Calculated properties

When Ga$_{4}$N$_{2}$AsSb in No. 25 is calculated with vdW-DF, the D(E) averaged from about 0.2 eV below to about 0.2 eV above E$_{F}$ is 0.201 states/eV per atom.